First-principles data

## Si on N's site with added H near the interface of Si3N4 on the polar faces of GaN, 3.9 Å into the GaN from interface 1, the Ga face, (0001), of GaN against Si3N4
HSE results
remark: one site in one model; its depth differs with its charge
total spin moment in charge state +4: 0.00 Bohr magnetons

## rocksalt MgO, H_i, spin state with total moment 1 μB for defect charge 0 and 0 μB for defect charge -1
HISS results
remark: one charge is never the lowest (negative U); such values missed their lab check
reorganization energy in charge state 0, from the optimized geometry of charge state -1: 2.04 eV
Huang–Rhys S of the final charge state 0 after a vertical transition at the geometry of charge state -1: 30
effective phonon energy at charge 0, 0/-1 configuration coordinate: 63 meV
reorganization energy in charge state -1, from the optimized geometry of charge state 0: 2.31 eV
Huang–Rhys S of the final charge state -1 after a vertical transition at the geometry of charge state 0: 33
effective phonon energy at charge -1, 0/-1 configuration coordinate: 68 meV

## NbC (space group Fm-3m), Be on Nb's site, rich limits set by the pure elements or spontaneous vacancies, ignoring other compounds
r²SCAN results
remark: not checked against measurements
Be impurity formation energy in the Nb-rich limit, referenced to bulk Be: 1.84 eV
Be impurity formation energy in the C-rich limit, referenced to bulk Be: 1.77 eV

## CH3CH(CH3)OH adsorbed on Rh(111) precovered with 2.5 Me-amd per nm², 1.57 nm² cell, Me-amd: N,N'-dimethylacetamidinate
rev-vdW-DF2 results
total net Bader charge summed over the adsorbate atoms: -0.08 e
ΔΦ (after minus before adsorption): 0.18 eV
highest harmonic wavenumber of the adsorbate: 3297 cm^-1